| formula | case | method | remark | a_iso(²⁷Al) [MHz] | ²⁷Al anisotropic hyperfine constant b (A∥ = a + 2b) [MHz] |
|---|---|---|---|---|---|
| wurtzite aluminum nitride | As_Al, charge -1, spin 1/2, about Cs symmetry, nucleus: Al with 4 N at 1.89 to 1.90 Å, 2.81 Å from the atom with the most spin, mean of 2 alike | PBEsol on HSE06 geometries | this charge is never the stable one; the isotropic part lacks core polarization | 4.60 | 2.24 |
| alpha-alumina | Sb_Al, charge -1, spin 1/2, about C3 symmetry, nucleus: Al with 6 O at 1.80 to 1.99 Å, 3.94 Å from the atom with the most spin, mean of 3 alike | PBEsol on HSE06 geometries | the isotropic part lacks core polarization | 4.42 | 0.52 |